| compound | system | functional | remark | deformation energy of the surface [eV] | deformation energy of the adsorbate [eV] | interaction energy of the deformed adsorbate and surface [eV] | nonlocal dispersion term of the adsorption energy [eV] | zero-point energy change on adsorption [eV] | highest harmonic wavenumber of the adsorbate [cm-1] |
|---|---|---|---|---|---|---|---|---|---|
| adsorbed H2O2 on clean InP(110) | adsorbed without dissociation, 0.68/nm² | r²SCAN+rVV10 | at best metastable, as a reacted form is lower in r2SCAN+rVV10 | 0.10 | 0.11 | -1.17 | -0.14 | 0.03 | 3333 |